DFT results

* CuAu2Te4 [C2/m], (001) surface, 12.1 Å film: BEEF-vdW (remark: doubtful: it includes the strain energy of another functional's geometry) surface energy γ 0.2 J/m²
* Ge3Si2C [P3m1, #156], (11-20) surface plane, 9.2 Å slab: DFT (LDA) (remark: doubtful: it includes the strain energy of another functional's geometry) surface energy γ 0.6 J/m²